We ran HSE on a ruthenium interstitial defect (Ru_i) in monoclinic HfO2 (P21/c) (energetically preferred configuration in each charge state) (remark: not checked against measurements) and found that its lowest principal value of the elastic dipole (positive if it expands the crystal) (charge 0) is 4.2 eV, its middle principal value of the elastic dipole (positive if it expands the crystal) (charge 0) is 9.2 eV and its highest principal value of the elastic dipole (positive if it expands the crystal) (charge 0) is 21.9 eV.
We ran DD-r2SCAN on fluorine at the carbon position (F_C) in 4H-SiC (P63mc) (energetically preferred configuration in each charge state) (remark: not checked against measurements) and found that its lowest principal value of the elastic dipole (positive if it expands the crystal) (charge 0) is -6.5 eV, its middle principal value of the elastic dipole (positive if it expands the crystal) (charge 0) is 12.8 eV and its highest principal value of the elastic dipole (positive if it expands the crystal) (charge 0) is 21.1 eV.